DFT results

1. hexagonal Co₉Fe (P-6m2, #187): DFT (PBE) unit-cell parameter a 2.490 Å, unit cell dimension c 20.29 Å, crystallographic density Dx 8.939 g/cc, average nearest-neighbor distance 2.470 Å
2. MoReS4, sheet: DFT (r2SCAN) density of electronic states g(E) within roughly 0.2 eV on either side of the Fermi level 0.529 states/eV per atom
3. RhPt (R-3m), +3.6% shear strain between [1-100] and [11-20]: DFT (PBEsol) density of electronic states g(E) within roughly 0.2 eV on either side of the Fermi level 1.668 states/eV per atom, Fermi velocity averaged over the Fermi surface 4.336 10⁵ m/s, strain energy per atom 6.286 meV atom⁻¹, shear stress σs 4.019 GPa
4. tetragonal ordered Hf₀.₄Zr₀.₆O₂ (I4/mmm, #139), (001) in-plane biaxial strain of -0.5%: DFT (PBE) unit-cell parameter a 3.588 Å, unit cell dimension c 25.55 Å, crystallographic density Dx 7.984 g/cc, average nearest-neighbor distance 2.199 Å, shortest Hf–neighbor distance in the first coordination shell 2.195 Å, longest Hf bond length in the first coordination shell 2.195 Å
5. TiNbSe4 (Cmmm): DFT (PBE) total DOS at the Fermi energy 0.557 states/eV per atom
6. Pb3Zr2O7 (I4/mmm): TPSS calculated VBM–CBM gap 2.10 eV
7. rhombohedral ordered InP₀.₂₅As₀.₇₅ (R3m, #160), uniaxial ε_[11-20] = +2.4%, ε⊥ = 0: MACE-MPA-0 (machine-learned potential) strain energy per atom 4.632 meV atom⁻¹, longitudinal stress in uniaxial tension (+) or compression (−) 2.094 GPa
8. orthorhombic ordered Mg₀.₅Zn₀.₅O (Pmn2₁, #31), (001) in-plane biaxial strain of +0.8%: DFT (PBE) unit-cell parameter a 3.328 Å, unit-cell edge length b 5.719 Å, unit cell dimension c 5.201 Å, crystallographic density Dx 4.083 g/cc, average nearest-neighbor distance 1.997 Å, shortest Mg–neighbor distance in the first coordination shell 1.993 Å
9. cubic AlMn₃Co₄ (Im-3m, #229): DFT (PBEsol) density of electronic states g(E) within roughly 0.2 eV on either side of the Fermi level 0.579 states/eV per atom, electron spin polarization in an energy window around EF 86.18 %, Hill shear modulus 118.3 GPa, Young's modulus (Voigt–Reuss–Hill average) 301.4 GPa, second-order elastic constant C11 319.5 GPa, second-order elastic constant C12 173.8 GPa
10. ZnSiO3 (R32): DFT (PBEsol) calculated lowest direct bandgap 3.575 eV
11. LiDy4MnCd2 (R-3m): DFT (PBEsol) density of electronic states g(E) within roughly 0.2 eV on either side of the Fermi level 3.975 states/eV per atom, electron spin polarization in an energy window around EF -82.91 %, largest on-site spin moment 4.610 μB
12. monoclinic ordered InP₀.₂As₀.₈ (Cm, #8): GFN1-xTB (tight binding) (remark: without LO-TO splitting) ω_max(Γ) 329 cm^-1
13. monoclinic zirconium silicate (P2/c, #13): r2SCAN+D3(BJ)-ATM ΔHf -3.11 eV per atom; vs expt.: ZrSiO4 (zircon, I41/amd): formation enthalpy = -2033.4 kJ/mol
14. trigonal CuAg₆Co₅ (P3m1, #156), (10-10) in-plane biaxial strain of -3.6%: EAM (force field) strain energy per atom 24.57 meV atom⁻¹, mean biaxial stress (tension positive) -7.760 GPa
15. trigonal GaBP₂ (P3m1, #156), +2% biaxial strain in (0001), no Poisson relaxation: HSE06@PBE calculated lowest direct bandgap 1.653 eV
16. GaAlO3 (R3m), -1.6% biaxial strain in the (11-20) plane: DFT (PBEsol) strain component in the direction normal to (11-20) 1.499 %